Calculated properties

Compound, Symmetry, System, Functional, Energy of cleavage [J m⁻²]
Janus SSeSn, -, "2D slab, 1-layer slab", r2SCAN+D3(BJ), 0.29
VOF2, Imm2, "sheet, 1 layer", rev-vdW-DF2, 0.23
S2Zr, #166, "2D slab, 1-layer slab", DFT-LDA, 0.16
InSe3Sn, #162, "2D slab, 2L", rVV10, 0.33
CrMnSe4, #10, "2D slab, 2L", rVV10, 0.56
CoSSe, #156, "2D slab, 2L", r2SCAN+rVV10, 0.66
Mo2Se6Ta, #8, "2D slab, 2L", r2SCAN+D3(BJ), 0.52
MoO4Zn, #15, "2D slab, 1-layer slab", rVV10, 0.43
BiSbTe3, R3m, "sheet, 2 layers", r2SCAN+D3(BJ), 0.34
PtS9SeSn4, #8, "2D slab, 2L", r2SCAN+D3(BJ), 0.32
O4Sn3Zn, #38, "2D slab, 2L", SevenNet-0+D3(BJ) (machine-learned potential), 0.40
Bi2F12Mg, #2, "2D slab, 2L", HSE06+D3, 0.18
CI2Y2, #164, "2D slab, 1-layer slab", HSE06+D3, 0.19
Sn4SSe7, Cm, "sheet, 2 layers", r2SCAN+D3(BJ), 0.32
tolbachite (Cl2Cu), -, "2D slab, 2L", rev-vdW-DF2, 0.22
S2Sb, #12, "2D slab, 1-layer slab", HSE06+D3, 0.37